Simulation summary

SevenNet-0 (machine-learned potential) run on Ba2ZrSnO6 [P4/mmm], +1.2% biaxial strain in the (110) plane finished: mean atomic volume = 15.3 Å³/atom
PBEsol run on monoclinic LaYCo4Cd4As4 [Pm] finished: mass density = 8.125 g cm⁻³, average distance from each atom to its closest neighbor = 2.524 angstrom, a-axis lattice constant = 7.587 angstrom, b = 3.857 angstrom, cell length c = 8.564 angstrom, angle between the a and c axes of the conventional cell = 98.43 °